(0001)-oriented TaRh3 surface [P6_3/mmc, hexagonal], 4.4 Å slab | HISS | DOS within ~0.2 eV of E_F 0.693 states/eV per atom
(110)-oriented Nb5Mn4Ru surface [P4/mmm, tetragonal], 4.3 Å slab | r2SCAN | DOS within ~0.2 eV of E_F 0.791 states/eV per atom | spin polarization near E_F -22.16 % | largest single-site spin moment (m_max) 3.164 Bohr magnetons
PtAg8 [I4/mmm, tetragonal] | SOGGA | DOS within ~0.2 eV of E_F 0.261 states/eV per atom
WTiSi2C4 [P3m1] | r2SCAN | DOS within ~0.2 eV of E_F 0.284 states/eV per atom